Calculated properties

LiMgN3O6 (space group R3m, #160); SevenNet-0 (machine-learned potential); lowest zone-center optical phonon frequency (negative if imaginary): 76.37 cm⁻¹